| Formula | Symmetry | Theory | Remark | Result |
|---|---|---|---|---|
| LiTh2Si2 | P4/mbm, #127 | DFT (r2SCAN) | - | CIELAB lightness 79; CIE a* 0.00; b* (CIELAB color) -1; CIE 1976 a,b chroma 1 |
| NiBiAs | P21/c | DFT (r2SCAN) | - | average QTAIM charge of Ni -0.05 e; average QTAIM charge of Bi 0.37 e; average QTAIM charge of As -0.32 e |
| YPd5Ga2 | Immm | DFT (r2SCAN) | - | Pd–Ga nearest-neighbor distance 2.41 Å; Y–Pd nearest-neighbor distance 3.17 Å |
| Na2MnSnS4 | C2, #5 | r²SCAN+rVV10 shifted to the HSE06 gap | - | RI at 589 nm (along b) 2.29; n (E ∥ a, λ = 589 nm) 2.33; index of refraction at 589 nm for light polarized perpendicular to the ab-plane 2.44 |
| LaCe3O4Se3 | Amm2, #38 | hybrid DFT (HSE06) | - | calculated energy gap 1.89 eV |
| KMgTiCl6 | C2/c, #15 | r²SCAN+U+rVV10 | - | hole effective mass mh* at 6° from [100] 3.7 mₑ; hole effective mass at 6° from the normal to the ab plane 17 mₑ |
| Tl2TiW3O12 | R-3m, #166 | DFT (r2SCAN) | - | n(Tl 6s) per atom summed over filled states 1.9; mean energy of the filled thallium 6s states measured from the valence band edge -2.79 eV; n(Tl 6p) per atom summed over filled states 0.4; mean energy of the filled thallium 6p states measured from the valence band edge -2.51 eV; n(Ti 3d) per atom summed over filled states 1.9; mean energy of the filled titanium 3d states measured from the valence band edge -2.82 eV |
| Rb2Al2O(AsO4)2 | P-1, #2 | DFT (r2SCAN) | - | n(As 4p) per atom summed over filled states 1.2; mean energy of the filled arsenic 4p states measured from the valence band edge -4.50 eV; n(O 2p) per atom summed over filled states 5.1; mean energy of the filled oxygen 2p states measured from the valence band edge -2.04 eV |
| RaCoO2Cl | Cmcm, #63 | r²SCAN+U | - | magnitude of the Co spin magnetic moment with spin-orbit coupling 1.73 μB |
| Ca2RhIr3P4 | P-4m2, #115 | DFT (r2SCAN) | - | small-sphere absorption in water over the 400–700 nm range 21 μm²/μm³; small-sphere absorption in water over the 700–1350 nm range 6.4 μm²/μm³ |
| Mg5NbRh6 | Cmmm, #65 | DFT (r2SCAN) | - | average Bader volume per Mg atom 5.1 Å3; average Bader volume per Nb atom 12.9 Å3; average Bader volume per Rh atom 23.4 Å3 |
| Au5Zn2Al2 | C2/m | DFT (r2SCAN) | - | compression modulus 120 GPa |
| Cu3GaTe4 | Pmn21, #31 | r²SCAN+rVV10 | - | ρλ along the worst axis 27.6 ×10⁻¹⁶ Ω m² |
| LaNiRhSbP | P4/nmm | DFT (r2SCAN) | - | La 5d partial density of states at the Fermi level per eV per La atom 0.38; La 4f partial density of states at the Fermi level per eV per La atom 0.082; Ni 3d partial density of states at the Fermi level per eV per Ni atom 0.60; Rh 4d partial density of states at the Fermi level per eV per Rh atom 0.24; Sb 5s partial density of states at the Fermi level per eV per Sb atom 0.016; Sb 5p partial density of states at the Fermi level per eV per Sb atom 0.33 |
| Ba3ZnNp2O9 | P-3m1, #164 | r²SCAN shifted to the HSE06 gap | - | n∞ 2.08; electronic contribution to the dielectric constant 4.33; refractive index n (λ = 589 nm) 2.15; Δn (long-wavelength limit) 0.042; birefringence at a wavelength of 589 nm 0.085; direct absorption onset at α = 1 μm⁻¹ 2.69 eV |
| SnTa3S6 | P63/mcm, #193 | DFT (r2SCAN) | - | average QTAIM charge of Sn 1.18 e; average QTAIM charge of Ta 1.71 e; average QTAIM charge of S -1.05 e |
| Li4RhPdTl2 | P-4m2, #115 | DFT (r2SCAN) | - | real part of the dielectric function at 633 nm -9.2; imaginary part of the dielectric constant at a wavelength of 633 nm 9.3 |
| La3Ni2RhSn3 | P-62m, #189 | DFT (r2SCAN) | - | interband imaginary permittivity ε″ at 3 eV 15; interband imaginary permittivity ε″ at 5 eV 9.1 |
| BaMg2Au2Sn2 | R-3m | DFT (r2SCAN) | - | E_form -0.59 eV/atom |
| Ca2Ag4Al3 | Cmce, #64 | DFT (r2SCAN) | - | Ag–Al nearest-neighbor distance 2.67 Å; Ca–Ag nearest-neighbor distance 3.15 Å |
| Ca3Au8Si3 | C2/m, #12 | DFT (r2SCAN) | metallic, and in good metals electrons carry most of the heat | Pugh's ratio B/G 2.99; longitudinal elastic wave velocity (vl) 3.45 km/s; vt 1.66 km/s; Debye velocity 1.87 km/s; ΘD 207 K; theoretical minimum κL 0.52 W/(m K) |
| TaFe6P4 | P-6m2, #187 | DFT (r2SCAN) | - | elastic stiffness C11 270 GPa; elastic stiffness C12 71.8 GPa; elastic stiffness C13 103 GPa; elastic stiffness C33 323 GPa; elastic stiffness C44 100 GPa |
| Ca2CrTiO6 | P21/c, #14 | r²SCAN+U | - | fully spin-polarised energy range at the top of the valence band 0.81 eV; opposite-spin conduction band edge above the CBM 1.16 eV |
| Be2Br3Cl | Cm, #8 | r²SCAN+rVV10 shifted to the HSE06 gap | - | refractive index n at 22° from [100] (λ = 589 nm) 1.75; n (λ = 589 nm, E at 50° to c) 1.78; RI at 589 nm (along b) 1.82 |